| crystal | symmetry | system | method | remark | result |
|---|---|---|---|---|---|
| RuNi6Al7 | No. 123 | - | PBE | - | density of states within about 0.4 eV of the Fermi level 0.449 states/eV per atom |
| TiMoAl4 | Amm2 | under -1% of biaxial strain in the (010) plane (on the ordered crystal's own axes) | PBEsol | - | density of states within about 0.4 eV of the Fermi level 0.617 states/eV per atom |
| Mn2Al2PbGe | P4mm | - | LDA | - | density of states within about 0.4 eV of the Fermi level 0.647 states/eV per atom; spin polarisation near the Fermi level -46.56 %; largest spin moment on one atom 1.613 μB |
| τ-Ni23B6 | - | - | r²SCAN | doubtful | density of states within about 0.4 eV of the Fermi level 0.962 states/eV per atom; spin polarisation near the Fermi level -40.09 % |
| CaF2-type NiSi2 | - | - | RPBE | - | density of states within about 0.4 eV of the Fermi level 0.272 states/eV per atom |
| PtPdTe2S2 | No. 6 | - | PBE+D3(BJ) | - | density of states within about 0.4 eV of the Fermi level 0.354 states/eV per atom |
| MnTiSe3 | No. 1 | - | rVV10 | - | density of states within about 0.4 eV of the Fermi level 0.610 states/eV per atom; largest spin moment on one atom 3.570 μB |
| Os | No. 194 | +1.5% biaxial strain in the (0001) plane | r²SCAN | - | density of states within about 0.4 eV of the Fermi level 0.586 states/eV per atom |